Computed values

DFT-r2SCAN predicts that the bismuth rhodium oxide BiRh3O6 (C2/m, monoclinic) has a density of 7.74 g/cm³, an energy above competing phases of 92 meV/atom and a cohesive energy of 4.48 eV/atom.

DFT-r2SCAN predicts that the copper silicide Cu3Si2 (R-3m, rhombohedral) has a density of 6.72 g/cm³, an energy above competing phases of 187 meV/atom, a cohesive energy of 4.08 eV/atom and a states at Fermi level of 0.26 per eV per atom.